First-principles data

crystal; symmetry; system; method; remark; E_f [eV]
hexagonal ScRuGa; P-62m, #189; neutral missing scandium atom (v_Sc), 27-atom cell, from the pure elements; rMS-RPBEl; doubtful: it includes the strain energy of another functional's geometry; 3.43
monoclinic Mo3ReS5Se3; Cm, #8; neutral missing sulfur atom (v_S) (site 1 of 5), 24-atom cell, from the pure elements; HSE06; doubtful: it includes the strain energy of another functional's geometry; 3.14
tetragonal MgPd5Ga; P4/mmm, #123; neutral palladium antisite on the magnesium site (Pd_Mg), 28-atom cell, from the pure elements; rev-vdW-DF2; doubtful: it includes the strain energy of another functional's geometry; 1.33
tetragonal W2Mo5; I4/mmm, #139; neutral missing tungsten atom (v_W), 35-atom cell, Mo-rich; PBEsol; -; 3.09
orthorhombic BaSi6; Cmcm, #63; neutral boron interstitial defect (B_i), 28-atom cell, Si-rich; PBEsol; doubtful: it relaxed to a cell whose proportions differ from the given one's by over 8%; 1.66
tetragonal TaPd14Cu; P4/mmm, #123; neutral missing palladium atom (v_Pd) (site 3 of 5), 32-atom cell, from the pure elements; r²SCAN+SOC; doubtful: it includes the strain energy of another functional's geometry; 1.52
tetragonal La9Ru4In5; I4/mmm, #139; neutral ruthenium self-interstitial (Ru_i), 36-atom cell, from the pure elements; MS-B86bl; doubtful: it includes the strain energy of another functional's geometry; 0.91
famatinite-type In0.25Ga0.75N; -; neutral gallium antisite on the indium site (Ga_In), 32-atom cell, from the pure elements; r²SCAN+rVV10+SOC; doubtful: it includes the strain energy of another functional's geometry; -1.03
Ga4Al4PAs7; R3; neutral As vacancy (site 1 of 3), 32-atom cell, from the pure elements; r2SCAN; -; 2.76
hexagonal SrPd2Ga; P63/mmc, #194; neutral hydrogen interstitial defect (H_i), 32-atom cell, from the pure elements; PET-OMat-S (machine-learned potential); -; -0.39
triclinic InGa6As4Sb3; P1, #1; neutral antimony antisite on the gallium site (Sb_Ga) (site 2 of 6), 28-atom cell, from the pure elements; vdW-DF2; doubtful: it includes the strain energy of another functional's geometry; 2.54
trigonal In6P2As3Sb; P3m1, #156; neutral antimony antisite on the indium site (Sb_In) (site 3 of 6), 36-atom cell, from the pure elements; BEEF-vdW; doubtful: it includes the strain energy of another functional's geometry; 0.18
trigonal NbTi2C3; P-3m1, #164; neutral missing titanium atom (v_Ti), 24-atom cell, from the pure elements; OFR2; doubtful: it includes the strain energy of another functional's geometry; 7.70
orthorhombic ordered K0.2Na0.8I; Immm, #71; neutral missing iodine atom (v_I) (site 2 of 3), 30-atom cell, from the pure elements; SOGGA; -; 3.56
tetragonal Sr2PtNi3Ge4; P-4m2, #115; neutral missing germanium atom (v_Ge) (site 2 of 3), 30-atom cell, from the pure elements; PBEsol; doubtful; 2.14
monoclinic TiPtS2Se2; Pm, #6; neutral selenium antisite on the platinum site (Se_Pt), 24-atom cell, from the pure elements; rev-vdW-DF2; doubtful: it includes the strain energy of another functional's geometry; 1.88
cubic Sr2HfAlO6; Fm-3m, #225; neutral missing aluminum atom (v_Al), 40-atom cell, from the pure elements; r²SCAN+D3(BJ)+SOC; -; 14.86
Ir7Al; Fm-3m; neutral Al vacancy, 32-atom cell, Al-rich; HSE06; doubtful: it includes the strain energy of another functional's geometry; 3.99
rhombohedral Cu2TeBr6; R-3, #148; neutral missing copper atom (v_Cu), 36-atom cell, from the pure elements; rVV10; -; 0.39
monoclinic AlAsSe3; C2/m, #12; neutral aluminum antisite on the arsenic site (Al_As), 30-atom cell, from the pure elements; r²SCAN+rVV10; -; -1.65
trigonal AsP; P3m1, #156; neutral missing phosphorus atom (v_P), 36-atom cell, As-rich; rVV10; -; 1.35
ZrNi6Ge6; P-31m; neutral Ge vacancy (site 2 of 3), 39-atom cell, from the pure elements; PBEsol; -; 1.88
tetragonal YIrAsO; P4/nmm, #129; neutral nitrogen interstitial defect (N_i), 32-atom cell, from the pure elements; vdW-DF3-opt1; doubtful: it includes the strain energy of another functional's geometry; 1.13
tetragonal FeCo2; P4/mmm, #123; neutral missing cobalt atom (v_Co) (next to 4 Co and 4 Fe), 24-atom cell, Co-rich; BEEF-vdW; doubtful: it includes the strain energy of another functional's geometry; 1.29
Ti3Sn; Pm-3n; neutral Ti vacancy, 32-atom cell, Sn-rich; PET-OMAD-S (machine-learned potential); -; 1.22
monoclinic Zn3AsBr2I; Pm, #6; neutral missing bromine atom (v_Br) (3-fold site), 28-atom cell, from the pure elements; r2SCAN; -; 4.10
orthorhombic TiNbMo6; Amm2, #38; neutral hydrogen interstitial defect (H_i), 32-atom cell, from the pure elements; PBEsol; -; -0.02
orthorhombic RuNiAl12; Amm2, #38; neutral missing aluminum atom (v_Al) (next to 10 Al and 1 Ru), 42-atom cell, from the pure elements; optB88-vdW; doubtful: it includes the strain energy of another functional's geometry; -0.64
tetragonal Ca2YAg; P4mm, #99; neutral missing silver atom (v_Ag), 32-atom cell, from the pure elements; MS-B86bl; doubtful: it includes the strain energy of another functional's geometry; 1.32
orthorhombic IrNi14Ga; Amm2, #38; neutral missing nickel atom (v_Ni) (site 6 of 7), 48-atom cell, from the pure elements; PET-OMat-S (machine-learned potential); -; 1.16
trigonal In4GaAlN6; P3, #143; neutral nitrogen self-interstitial (N_i), 36-atom cell, from the pure elements; r2SCAN; -; 3.26
rhombohedral ordered InP0.125As0.375Sb0.5; R3m, #160; neutral antimony antisite on the arsenic site (Sb_As) (site 2 of 3), 48-atom cell, from the pure elements; MS1; doubtful: it includes the strain energy of another functional's geometry; 0.29